| Formula | Case | Method | Remark | Log10 of the reaction probability per collision (250 °C) |
|---|---|---|---|---|
| bare TiN(100) slab | reaction Ru(EtCp)2 → C14H17Ru* + H* (by C-H scission, on the surface's metal atoms; Ru(EtCp)2 = bis(ethylcyclopentadienyl)ruthenium) at a full inhibitor layer of 2,2,6,6-tetramethyl-3,5-heptanedione (enol) (bound by Hthd → C11H19O2* + ½ H2; 1.7 per nm²), less one molecule per cell,, surface cell area 1.78 nm², p = 10 Pa | transition-state theory on r2SCAN+rVV10 | not checked against measurements; a higher saddle may lie on the way; no saddle was found; the products lie above the transition state; with estimated vibrations | -1.8 |